Computed values

formula & case & method & remark & F dissociation energy to an interstitial site 8.6 Å into Si0.25Ge0.75, EF at EV of Si0.25Ge0.75 (positive if bound) [eV] \\
\hline
regular Si-Si bond with an added F atom near the SiO2/relaxed Si0.25Ge0.75(001) interface & 0.7 angstroms inside the Si0.25Ge0.75 from interface 2 & hybrid DFT (HSE06) & one site in one model; not checked against measurements & 1.40 \\